| formula | case | method | remark | shortest bond from adsorbate Cl to surface W [Å] | shortest bond from adsorbate Mo to surface W [Å] | largest Mo-Cl bond length change upon adsorption [Å] |
|---|---|---|---|---|---|---|
| MoCl<sub>5</sub> on the bare tungsten (110) surface | associative (non-dissociative) adsorption at 0.88 nm⁻² | r2SCAN+rVV10 | at best metastable, as a reacted form is lower in r2SCAN+rVV10 | 2.41 | 2.63 | 0.365 |